Calculated properties

Q: What does r2SCAN+SOC give for Pb5Ge4Si3 [P3m1]?
A: The E_form is 0.31 eV per atom.

Task: estimate the HSE06 result for CoCu2Sn2 [P3m1] (at 16 GPa) (remark: without LO-TO splitting).
Answer: highest Γ-point phonon frequency 279 cm^-1